Calculated properties

Calculations on Ge1 O4 Sn1 (Cmmm, orthorhombic) (+2.4% [010] uniaxial strain) with PBEsol yield an energy relative to the unstrained cell of 7.003 meV/atom and a uniaxial stress, positive in tension of 8.703 GPa. With SevenNet-l3i5 (machine-learned potential), we obtain for Cd1 O8 W2 Zn1 (P2, monoclinic) (+1.6% [100] uniaxial strain, lateral dimensions fixed) an energy relative to the unstrained cell of 1.638 meV/atom and a uniaxial stress, positive in tension of 2.600 GPa. With EAM (force field), we obtain for Co1 Ni3 (R-3m, rhombohedral) (biaxially strained by -1.5% in the (0001) plane) an energy relative to the unstrained cell of 6.381 meV/atom and a mean in-plane stress, positive in tension of -6.866 GPa. With MACE-MPA-0 (machine-learned potential), we obtain for RbKPtI6 (F-43m) (+1.5% uniaxial strain along [111], other dimensions held) an energy relative to the unstrained cell of 0.462 meV/atom and a uniaxial stress, positive in tension of 0.236 GPa. With PET-OMAD-S (machine-learned potential), we obtain for Be3 S4 Se2 Zn3 (Cm, monoclinic) (+0.5% [001] uniaxial strain) an energy relative to the unstrained cell of 0.160 meV/atom and a uniaxial stress, positive in tension of 0.579 GPa. Calculations on Ta7 W1 (Im-3m, cubic) (ε_biax = +4.5% in the (001) plane, all other strains zero) with MACE-MPA-0 (machine-learned potential) yield an energy relative to the unstrained cell of 88.39 meV/atom and a mean in-plane stress, positive in tension of 15.08 GPa. With LDA, we obtain for cubic aluminium phosphide (-4.5% [110] uniaxial strain) an energy relative to the unstrained cell of 17.86 meV/atom and a uniaxial stress, positive in tension of -6.460 GPa. With PBE, we obtain for As3 Ga2 In2 N1 (Pm, monoclinic) (biaxially strained by +1% in the (100) plane) an energy relative to the unstrained cell of 1.806 meV/atom and a mean in-plane stress, positive in tension of 1.250 GPa. With PET-OMat-S (machine-learned potential), we obtain for Co8 Mo1 Nb1 Ta2 (P3m1, trigonal) (+1.6% [0001] uniaxial strain) an energy relative to the unstrained cell of 2.670 meV/atom and a uniaxial stress, positive in tension of 4.151 GPa. With MACE-MPA-0 (machine-learned potential), we obtain for As3 B1 Ga2 (P3m1, trigonal) (biaxially strained by +1% in the (0001) plane) an energy relative to the unstrained cell of 1.901 meV/atom and a mean in-plane stress, positive in tension of 1.470 GPa. Calculations on hexagonal boron nitride (biaxially strained by -0.75% in the (0001) plane) with LDA yield an energy relative to the unstrained cell of 3.742 meV/atom and a mean in-plane stress, positive in tension of -8.932 GPa. With SevenNet-0+D3(BJ) (machine-learned potential), we obtain for MoSeS (C2/m) (+2% biaxial strain in the (100) plane, other dimensions held) an energy relative to the unstrained cell of 11.06 meV/atom and a mean in-plane stress, positive in tension of 4.487 GPa. With rigid-ion Morse (force field), we obtain for BaSrZr2O6 (P4/mmm) (-1.5% biaxial strain in the (001) plane) an energy relative to the unstrained cell of 9.549 meV/atom and a mean in-plane stress, positive in tension of -7.258 GPa. Calculations on Ca1 Pd5 (P6/mmm, hexagonal) (+0.75% shear deformation between [11-20] and [0001]) with PET-OMat-S (machine-learned potential) yield an energy relative to the unstrained cell of 0.143 meV/atom and a shear stress of 0.336 GPa. Calculations on Cd1 O2 Zn1 (P3m1, trigonal) (ε_biax = +4.5% in the (0001) plane, all other strains zero) with PBE yield an energy relative to the unstrained cell of 35.65 meV/atom and a mean in-plane stress, positive in tension of 8.156 GPa. With EAM (force field), we obtain for Al2 Au1 (I4/mcm, tetragonal) (biaxially strained by +2.25% in the (110) plane) an energy relative to the unstrained cell of 2.579 meV/atom and a mean in-plane stress, positive in tension of 1.031 GPa. With PET-OMAD-S (machine-learned potential), we obtain for Al1 N2 Sc1 (P3m1, trigonal) (-1.2% [11-20] uniaxial strain) an energy relative to the unstrained cell of 1.008 meV/atom and a uniaxial stress, positive in tension of -2.215 GPa. Calculations on a freestanding sheet of S4 Sn1 Ti1 (biaxially strained in plane by +3%) with MACE-MPA-0 (machine-learned potential) yield an energy relative to the unstrained cell of 16.14 meV/atom and a mean in-plane stress, positive in tension of 2.159 N/m. With PET-OMAD-S (machine-learned potential), we obtain for Al5InN6 (P31m) (+1.5% biaxial strain in the (0001) plane) an energy relative to the unstrained cell of 6.172 meV/atom and a mean in-plane stress, positive in tension of 5.729 GPa. With LDA, we obtain for As1 B1 Ga1 P1 (R3m, rhombohedral) (+1.5% [1-100] uniaxial strain) an energy relative to the unstrained cell of 2.139 meV/atom and a uniaxial stress, positive in tension of 2.777 GPa. With SevenNet-l3i5 (machine-learned potential), we obtain for O6 Rb1 W2 (Fm-3m, cubic) (ε_biax = +3% in the (001) plane, all other strains zero) an energy relative to the unstrained cell of 36.15 meV/atom and a mean in-plane stress, positive in tension of 12.80 GPa. With PBE, we obtain for SnGeSi4N8 (Pm) (+2.4% uniaxial strain along [100]) an energy relative to the unstrained cell of 3.991 meV/atom and a uniaxial stress, positive in tension of 4.639 GPa. Calculations on Au1 Co1 La2 Sb4 (P-4m2, tetragonal) (biaxially strained by +0.75% in the (001) plane) with PET-OMat-S (machine-learned potential) yield an energy relative to the unstrained cell of 0.738 meV/atom and a mean in-plane stress, positive in tension of 0.625 GPa. With revPBE, we obtain for a sheet of ZnBi2Te4 (+3.6% biaxial strain in its plane) an energy relative to the unstrained cell of 14.65 meV/atom and a mean in-plane stress, positive in tension of 2.742 N/m. With MACE-MPA-0 (machine-learned potential), we obtain for Hf1 Nb3 O8 (Cmmm, orthorhombic) (-0.8% [100] uniaxial strain) an energy relative to the unstrained cell of 0.708 meV/atom and a uniaxial stress, positive in tension of -2.306 GPa. Calculations on orthorhombic PtSi (Pnma) (-0.8% uniaxial strain along [001]) with PET-OMAD-S (machine-learned potential) yield an energy relative to the unstrained cell of 0.562 meV/atom and a uniaxial stress, positive in tension of -1.564 GPa. Calculations on Bi1 Sb1 Se2 Te1 (R3m, rhombohedral) (biaxially strained by -1.5% in the (0001) plane) with PBE+D3(BJ) yield an energy relative to the unstrained cell of 3.271 meV/atom and a mean in-plane stress, positive in tension of -1.227 GPa. Calculations on N4 V1 Zr3 (Pm-3m, cubic) (biaxially strained by +1% in the (001) plane) with SevenNet-l3i5 (machine-learned potential) yield an energy relative to the unstrained cell of 3.892 meV/atom and a mean in-plane stress, positive in tension of 5.198 GPa. With PBE, we obtain for HfO2 (P42/nmc) (+3% shear strain between [100] and [001]) an energy relative to the unstrained cell of 0.197 meV/atom and a shear stress of 0.189 GPa. With SevenNet-l3i5 (machine-learned potential), we obtain for SrPtZn (Ima2) (+1.6% biaxial strain in the (001) plane) an energy relative to the unstrained cell of 3.124 meV/atom and a mean in-plane stress, positive in tension of 1.369 GPa. Calculations on TaNb3O8 (Pmmm) (+0.5% biaxial strain in the (001) plane) with MACE-MPA-0 (machine-learned potential) yield an energy relative to the unstrained cell of 0.790 meV/atom and a mean in-plane stress, positive in tension of 2.037 GPa. Calculations on Sc2TiBiO6 (R3) (+1.6% biaxial strain in the (11-20) plane) with MACE-MPA-0 (machine-learned potential) yield an energy relative to the unstrained cell of 3.657 meV/atom and a mean in-plane stress, positive in tension of 2.846 GPa.